DFT results

Within M08-SO, Cl_S in rhombohedral Ag3VSSe3 (R3m, #160) (site fraction 1/4) (remark: doubtful) is found to have a calculated largest gap near EF of 3.990 eV and a calculated highest occupied to lowest unoccupied eigenvalue gap of 3.990 eV.

Within DFT (LDA), Al_Ge in rhombohedral ordered Sn0.25Ge0.75Te (R3m, #160) (site fraction 1/12) (remark: doubtful: it includes the strain energy of another functional's geometry) is found to have a substitution energy E_sub of -0.12 eV.

Within DFT-r2SCAN, MgLa2MnO6 (R-3) is found to have a volume of 11.6 Å³/atom.

Within DFT-PBEsol, the (110) face of cubic MgRhPdZn (F-43m, #216) (film thickness 8.6 Å) is found to have a work function of 4.41 eV.

Within r2SCAN+D3(BJ), Hf2TaSe3Te3 (Cm) is found to have a length of lattice vector a of 14.74 Å, a cell parameter along the b axis of 3.762 Å and a cell parameter along the c axis of 9.302 Å.

Within DFT-r2SCAN, Cu_Au in cubic TiAu2Al (Fm-3m, #225) (site fraction 1/16) is found to have a substitution energy E_sub of 0.33 eV.

C15 ScNi2 was studied in WC, where its electronic DOS in a window of about ±0.4 eV centered on the Fermi energy equals 0.817 states/eV per atom.

monoclinic SrCdSbBr (C2/m, #12) was studied in DFT-PBEsol, where its mh* (harmonic average over directions) equals 0.237 m_0.

Within r2SCAN+D3(BJ), tetragonal NdOI (P4/nmm, #129) is found to have a total magnetic moment per atom of 1.00 μB per atom.

Within rev-vdW-DF2, Os_Ru (site 1 of 3) in tetragonal Ca2Ru3CoGe4 (P-4m2, #115) (site fraction 1/9) (remark: doubtful: it includes the strain energy of another functional's geometry) is found to have a substitution energy E_sub of 0.75 eV.

Within PET-OMat-S (machine-learned potential), Ba4Mg3Cd (Im-3m) is found to have a vt (polycrystal) of 1.682 km/s and a Debye temperature from elastic constants of 160.3 K.

Within DFT-PBEsol, the (100) face of tetragonal actinium oxybromide (AcOBr) (P4/nmm, #129) (film thickness 8.5 Å) is found to have a conduction band minimum below the vacuum level of 1.63 eV.

V_In⁰ (site 1 of 2) in monoclinic In3GaAl2Sb6 (P2, #3) (periodic cell with 24 atoms) was studied in r2SCAN+D4, where its calculated largest gap near EF equals 0.495 eV and its calculated highest occupied to lowest unoccupied eigenvalue gap equals 0.000 eV.

Within DFT-r2SCAN, monoclinic Ba2SbSnP (P2_1/m, #11) is found to have a volume of 38.1 Å³/atom.

Sb substituting for Ge (site 2 of 6) in Sn3Ge6Si (Cm) (1 in 18) was studied in optPBE-vdW, where its electronic DOS in a window of about ±0.4 eV centered on the Fermi energy equals 0.157 states/eV per atom.

Within B1WC, monoclinic HfTeSCl2 (Cm, #8) is found to have a strong optical absorption onset E_onset at 10 μm⁻¹ of 2.477 eV, a 589 nm reflectivity of 24.01 %, an index of refraction at 589 nm of 2.912, an imaginary part of the refractive index at 589 nm of 0.156, an index of refraction at 193 nm of 1.896 and an imaginary part of the refractive index at 193 nm of 1.199.